When an orthorhombic (Pca2_1) Hf0.5Zr0.5O2(001) ferroelectric capacitor with W(110) electrodes at zero bias (8 cation planes, ordered alloy, strained bcc tungsten electrodes, atomically sharp interfaces, single domain, cubic-fluorite-referenced polarization pointing from the bottom to the top electrode, one additional O atom between cation planes 5 and 6 from the bottom, areal density one per 79 Å², net charge zero) is calculated with PBEsol on r2SCAN+rVV10 geometries (remark: not checked against measurements; includes a change in the film far from the defect), the formation energy of the added O, relative to O2 at 0 K, uncorrected is -0.99 eV.